Computed values

formula & space group & theory & modulus of rigidity [GPa] & E [GPa] \\
\hline
V3Mn2O8 & P6_3 & r2SCAN+U & 48 & 129 \\
Mn3O4 & I41/amd & r2SCAN+U & 50 & 134 \\
HfFe11Co4Be32 & F-43m & r2SCAN meta-GGA & 145 & 329 \\
Os2Fe2Hg3BaO12 & Pn-3 & r2SCAN+rVV10 & 65 & 174 \\
Zn4Hf5 & I4/mmm & r2SCAN meta-GGA & 60 & 155 \\
chalcopyrite SnCdSb2 & - & r2SCAN+rVV10 & 20 & 52 \\
Al2RhMn & I4/mmm & DFT (PBEsol) & 80 & 205 \\
InRuLa3 & Pnma & r2SCAN meta-GGA & 16 & 42 \\